DFT results

compound & space group & case & theory & remark & isotropic hyperfine coupling A$_{iso}$ of the ⁷³Ge nucleus [MHz] & ⁷³Ge axial hyperfine parameter b (defined by A∥ = a + 2b) [MHz] \\
\hline
alpha-Al$_{2}$O$_{3}$ & R-3c & Ge-Zr pair (GeAl–ZrAl), charge -1, spin 1/2, about C3 symmetry, nucleus: Ge with 3 O at 2.00 to 2.01 Å, part of the defect and with the most spin & PBEsol on HSE06 geometries & the isotropic part lacks core polarization & -180 & -25.5 \\
Ge & - & C-N pair (CGe–NGe), at the measured lattice, charge -2, spin 1/2, about C1 symmetry, nucleus: Ge with 3 Ge at 2.49 to 2.54 Å, 3.22 Å from the atom with the most spin & r2SCAN on HSE06 geometries & probably depends on the cell's size; rough, as it's sensitive to the k-mesh; the isotropic part lacks core polarization & -135 & -5.11 \\
rutile GeO2 & P42/mnm & Sb on Ge's site next to a vacancy of Ge, charge -2, spin 1/2, about C1 symmetry, nucleus: Ge with 6 O at 1.87 to 1.94 Å, 3.27 Å from the atom with the most spin & HSE06 hybrid DFT & the isotropic part lacks core polarization & 1.43 & -0.08 \\
zinc-blende Si$_{0.5}$Ge$_{0.5}$ & - & Sn-vacancy pair (SnGe–VSi), an ordered alloy, charge 0, spin 1, about C3v symmetry, nucleus: Ge with 4 Si at 2.39 to 2.41 Å, 4.01 Å from the atom with the most spin, mean of 6 alike & PBEsol on HSE06 geometries & the ground state is unsure; probably depends on the cell's size; the isotropic part lacks core polarization & -1.60 & -0.75 \\
hexagonal La2O3 & P-3m1 & Ge on La's site next to a vacancy of O, charge 0, spin 1/2, on the O site with 4 La at a mean 2.39 Å, about Cs symmetry, nucleus: Ge with 2 O at 1.91 Å, part of the defect and with the most spin & r2SCAN on HSE06 geometries & this charge is never the stable one; the isotropic part lacks core polarization & -7.60 & -24.8 \\
baddeleyite (ZrO$_{2}$) & - & Ge-Ge pair (GeZr–GeZr), charge -1, spin 1/2, about C1 symmetry, nucleus: Ge with 5 O at 1.85 to 1.97 Å, part of the defect, 4.15 Å from the atom with the most spin & DD-PBE0 on HSE06 geometries & this charge is never the stable one; the isotropic part lacks core polarization & -2.83 & -0.07 \\
AlN & - & Ge-H pair (Ge$_{Al}$–H$_{i}$), charge +1, spin 1/2, about Cs symmetry, nucleus: Ge with 4 N at 1.87 Å, part of the defect, 2.52 Å from the atom with the most spin & DD-PBE0 on HSE06 geometries & this charge is never the stable one; the isotropic part lacks core polarization & -3.27 & -0.27 \\
C & Fd-3m & Ge-O pair (GeC–OC), charge -1, spin 1/2, about C1 symmetry, nucleus: Ge with 1 O at 1.71 Å and 4 C at 1.81 to 2.24 Å, part of the defect, 2.57 Å from the atom with the most spin & PBEsol on HSE06 geometries & the isotropic part lacks core polarization & 5.20 & 0.41 \\